Simulation summary

At the r2SCAN meta-GGA level, Fe4Co5 [No. 139] shows a reflectivity for light of wavelength 450 nm of 50 %, a reflectivity for light of wavelength 550 nm of 50 %, a reflectivity for light of wavelength 633 nm of 53 % and a reflectivity for light of wavelength 650 nm of 54 %.

According to r2SCAN meta-GGA, Hf5Co2Pt [I4/mcm] has a reflectivity for light of wavelength 450 nm of 52 %, a reflectivity for light of wavelength 550 nm of 56 %, a reflectivity for light of wavelength 633 nm of 58 % and a reflectivity for light of wavelength 650 nm of 58 %.

According to r2SCAN meta-GGA, BaPt2 [Fd-3m] has a reflectivity for light of wavelength 450 nm of 42 %, a reflectivity for light of wavelength 550 nm of 63 %, a reflectivity for light of wavelength 633 nm of 57 % and a reflectivity for light of wavelength 650 nm of 56 %.

At the r2SCAN meta-GGA level, Ca2Ni2Zn [No. 71] shows a reflectivity for light of wavelength 450 nm of 54 %, a reflectivity for light of wavelength 550 nm of 52 %, a reflectivity for light of wavelength 633 nm of 53 % and a reflectivity for light of wavelength 650 nm of 54 %.